| Compound | System | Method | Remark | Initial-state O 1s binding energy relative to the average for oxygen in the defect-free film [eV] | O 1s binding energy shift without final-state effects, relative to the same atom in the absence of the defect [eV] |
|---|---|---|---|---|---|
| amorphous oxide with a metal composition of In:Ga:Zn = 3:1:2 | O atom (bonded to 3 In; 3.31 Å from the defect) at interstitial H (charge -1; as a hydroxyl; nearest metals Ga at 2.5 Å, In at 2.8 Å, Zn at 2.8 Å, Zn at 3.2 Å and Ga at 3.3 Å) | r2SCAN meta-GGA | not checked against measurements; a learned potential made the glass; it may ionize in a larger cell; metals trap two of the electrons, and in HSE06 such forms are almost never as stable as charge +1; without the cell's charged background, about 0.2 eV higher per unit of positive charge; with the core hole its sign may differ | -0.40 | 0.03 |